DFT results

When Cr2Ag3F12 (space group P-3) is calculated with r2SCAN+U, the crystal density is 3.10 g/cm3.

When (C2H3N3)2(I2) (space group P-1) is calculated with r2SCAN+D4, the mean atomic volume is 14 A^3/atom.

We ran PET-MAD, in a cluster expansion on structures that the potential relaxed and DFT didn't on BiSrO2Br (space group Cmcm) (pair: Bi Sr) and found that its disordering temperature from a cluster expansion fitted to a machine-learning potential is 1254 K, its complete disordering temperature (MLIP-based cluster expansion) is 1366 K, its fraction of antisite defects at 1000 K (ML potential cluster expansion) is 0.9 % and its ordering energy from an MLIP-based cluster expansion is 58 meV/atom.

We ran Slack's formula on r2SCAN+rVV10's elastic constants on Sc3CNF2 (space group P2_1/m) and found that its lattice thermal conductivity at 300 K from the Slack model is 5.1 W m-1 K-1.